Computed values

single F-for-O substitution in an amorphous InGaZnO$_{4}$ model obtained by cooling at 270 K ps⁻¹, Fermi level at the conduction band edge, reference states ½F$_{2}$ and ½O$_{2}$, oxygen site with original nearest neighbors Ga (1.82 Å) and In (2.13, 2.18 Å) by HSE06 (relaxed in HSE06) (remark: a learned potential made the glass; not checked against measurements; one site in one model) -> formation energy (charge +1) -1.16 eV, formation energy (charge -1) -0.19 eV
B4 zinc oxide, V$_\text{Zn}$–Li$_\text{Zn}$ complex, charge -2, spin 1/2, about C1 symmetry, nucleus: Zn with 4 O at 1.95 to 1.97 Å, 1.97 Å from the atom with the most spin by DD-PBE0 on HSE06 geometries (remark: the isotropic part lacks core polarization) -> isotropic ⁶⁷Zn hyperfine coupling a -20.7 MHz, axial ⁶⁷Zn hyperfine coupling b (A∥ = a + 2b) -1.80 MHz
missing O atom near the interface of SiO$_{2}$ with 4H-SiC(1-100), at a depth of 3.2 Å in amorphous SiO$_{2}$ from interface 2, 2-fold coordinated by Si by HSE06 (remark: one site in one model; not converged with the cell's size; this method missed its lab check; includes rebonding) -> mass-weighted displacement ΔQ between the charge states (+2/0) 11.1 amu^½ Å
TiN(100) surface carrying 16.8 adsorbed chlorine atoms per nm², with no adsorbates beforehand, reaction 1/2 Cl2(g) → Cl(surface), 0.71 nm² slab cell by r2SCAN+rVV10 (remark: not checked against measurements; a rebuilt layer, which a real surface needn't reach; the slab may be too thin) -> mean reaction energy (from zero up to this coverage) -1.77 eV, mean reaction energy (from 11.2 per nm² up to this coverage) -1.20 eV
[Al(NH$_{2}$)]⁺ → [NH$_{2}$]⁺ + Al (gas phase) by ωB97M-V//ωB97X-D3(BJ) (remark: not checked against measurements) -> dissociation energy at 0 K 7.06 eV
zinc blende AlN with Sr on 16.7% of the cation sites and Zr on 16.7% of the cation sites, stress-free, one quasi-random Al32Sr8Zr8N48 cell by r2SCAN+rVV10 (remark: the same calculation in HSE06 missed its lab check) -> calculated band gap (counting any defect levels) 2.02 eV
a Ge dangling bond (backed by two O and one Ge) with added H near the interface of GeO2 on Ge(001) (model 2), 1.2 Å into the amorphous GeO2 from interface 1 by HSE06 (remark: one site in one model; a lower structure may be missing; not checked against measurements) -> binding energy (positive if bound) relative to interstitial H 8.6 Å into the Ge (Fermi level at the VBM of Ge) 1.64 eV, binding energy (positive if bound) relative to interstitial H 8.6 Å into the Ge (Fermi level at mid-gap of Ge) 2.30 eV, binding energy (positive if bound) relative to interstitial H 8.6 Å into the Ge (Fermi level at the CBM of Ge) 1.98 eV
gaseous AlH3(PH3)⁺, doublet, cation of: trihydrido(phosphine)aluminium by ωB97X-D3(BJ) -> Hirshfeld charge on the Al atom 0.54 e, least positive Hirshfeld charge on one lone H on the central Al -0.09 e, most positive Hirshfeld charge on one lone H on the central Al 0.01 e, Hirshfeld charge on the phosphine ligand 0.53 e, Hirshfeld spin population on the Al atom 0.39, lowest Hirshfeld spin population on one lone H on the central Al 0.00
monoclinic ZrO2 (P21/c), vacancy of Zr, net spin 1 μB at charge -1 and 0 μB at charge -2, in a metastable form at charge -1 by HISS (remark: one charge is never the lowest (negative U); such barriers missed their lab check, and real ones can be far lower) -> classical capture barrier from the configuration-coordinate curves (electron capture at charge -1) 0.86 eV, Marcus capture barrier (electron capture at charge -1) 0.48 eV
4H-silicon carbide, V$_\text{C}$–Si$_\text{C}$ complex, 4H polytype, charge -1, spin 1/2, on the quasi-cubic site of C and the quasi-cubic site of C, about C1 symmetry, nucleus: C with 4 Si at 1.87 to 1.96 Å, 4.64 Å from the atom with the most spin, mean of 2 alike by HSE06 -> principal ¹³C hyperfine value (smallest in size) 50.3 MHz, principal ¹³C hyperfine value (middle in size) 50.9 MHz, principal ¹³C hyperfine value (largest in size) 64.5 MHz, core-polarization part of the isotropic ¹³C hyperfine coupling -3.79 MHz
amorphous In-Ga-Zn oxide (In:Ga:Zn = 1:3:2), O atom (bonded to 1 In, 1 Ga and 1 Zn; 2.59 Å from the defect) at an O vacancy (charge 0; the missing O was bonded to 3 In and 1 Ga; nearest metals Ga at 1.7 Å, In at 2.2 Å, In at 2.5 Å, In at 2.6 Å and Zn at 3.1 Å) by LAK on r2SCAN geometries (remark: such values missed their lab check; a learned potential made the glass) -> quadrupole coupling C_Q of ¹⁷O 5.20 MHz
gas-phase dissociation Se(NEtMe)(OH)⁺ → Se(NEtMe)⁺ + OH by ωB97M-V//ωB97X-D3(BJ) (remark: not checked against measurements; the ion is at best metastable) -> dissociation energy at 0 K 2.52 eV
3-atom Cu cluster on Ru(0001), with a full layer of H in fcc hollows, most stable horizontal arrangement by r2SCAN+rVV10 -> shortest Cu-Cu distance within the cluster 2.40 Å, shortest distance to a surface H atom 1.86 Å, net Bader charge on the cluster 0.64 e, net Hirshfeld spin moment on the cluster 0.0 μB, adhesion energy against the free cluster frozen in this shape (positive if bound) 5.91 eV
In-Zn-O in the amorphous phase (In:Zn at. ratio 1:1), Zn atom (bonded to 4 O; 3.00 Å from the defect) at an O vacancy holding two H (charge +2; as one H on metal and a hydroxyl; the missing O was bonded to 4 In; nearest metals In at 1.9 Å, In at 2.2 Å, In at 2.3 Å, In at 2.3 Å and Zn at 3.5 Å) by HSE06 on r2SCAN geometries (remark: such values missed their lab check; a learned potential made the glass) -> quadrupole coupling C_Q of ⁶⁷Zn 34.3 MHz
loss of H⁻ from CH$_{2}$ClBr on gas-phase electron attachment to leave neutral CHClBr by ωB97M-V//ωB97X-D3(BJ) (remark: not checked against measurements) -> thermochemical threshold energy at 0 K 3.32 eV
bare cobalt(0001), MoCl5 adsorbed on a full inhibitor layer of (dimethylamino)trimethylsilane (bound by SiMe3(NMe2) → SiC5H14N* + ½ H2; 2.0 per nm²), less one molecule per cell,, in-plane cell area 1.47 nm² by transition-state theory on optB88-vdW//r2SCAN+rVV10 (remark: not checked against measurements; with estimated vibrations) -> Arrhenius activation energy of molecular desorption (400 °C) 4.53 eV, log10 of the rate constant of molecular desorption in s⁻¹ (250 °C) -25.8, log10 of the rate constant of molecular desorption in s⁻¹ (400 °C) -16.0, log10 of the rate constant of molecular desorption in s⁻¹ (550 °C) -9.9